InAuPd4 (space group C2/m), (001) in-plane biaxial strain of -0.8% | DFT (r2SCAN) | average DOS within approximately ±0.2 eV of the Fermi level: 0.410 states/eV per atom | energy difference ΔE with respect to the unstrained lattice: 1.134 meV atom⁻¹ | average in-plane stress (tensile positive): -1.418 GPa
WTa2HfC3 (space group R3m) | vdW-DF-C09 | average DOS within approximately ±0.2 eV of the Fermi level: 0.331 states/eV per atom
SnNbO4 (space group Cmmm) | PBEsol+SOC | average DOS within approximately ±0.2 eV of the Fermi level: 0.283 states/eV per atom
Bi3Se4 (space group R-3m), P = 1.5 GPa | MS-B86bl | average DOS within approximately ±0.2 eV of the Fermi level: 0.389 states/eV per atom
Ni4PtRu2Mn (space group P4/mmm) | DFT (r2SCAN) | average DOS within approximately ±0.2 eV of the Fermi level: 0.929 states/eV per atom | spin polarization near the Fermi level: -26.15 % | maximum spin magnetic moment on a single atom: 3.666 μ_B
Nb3MoRu2 (space group P4/mmm), +1.5% uniaxial strain along [001] | DFT-PBEsol (remark: doubtful: the k-mesh, or the interpolation on it, may be too coarse) | average DOS within approximately ±0.2 eV of the Fermi level: 0.801 states/eV per atom
strontium digallide (space group P6/mmm), under uniaxial strain of +1.5% in the [1-100] direction | PBEsol+D3(BJ) | average DOS within approximately ±0.2 eV of the Fermi level: 0.494 states/eV per atom | mean magnitude of the group velocity on the Fermi surface: 5.065 10⁵ m/s | energy difference ΔE with respect to the unstrained lattice: 2.075 meV atom⁻¹ | uniaxial normal stress (compression negative): 1.661 GPa
SnSe (space group P63/mmc), on the lattice of SnS | hybrid DFT (HSE06) | average DOS within approximately ±0.2 eV of the Fermi level: 0.168 states/eV per atom | mean magnitude of the group velocity on the Fermi surface: 8.299 10⁵ m/s